gas-phase reaction SiF3(O2CH) → SiF3 + O2CH / ωB97M-V//PBE0-D3(BJ) (remark: not checked against measurements) / bond dissociation enthalpy at 298 K: 532.9 kJ mol⁻¹ / ΔG_rxn at 298 K and 1 bar: 481 kJ mol⁻¹ / ΔG_rxn at 500 K and 1 bar: 444 kJ mol⁻¹ / ΔG_rxn at 700 K and 1 bar: 408 kJ mol⁻¹
gas-phase reaction ZnH(CF3) → ZnH + CF3 / CCSD(T)//PBE0-D3(BJ) (remark: the same calculation in ωB97M-V missed its lab check) / bond dissociation enthalpy at 298 K: 319.8 kJ mol⁻¹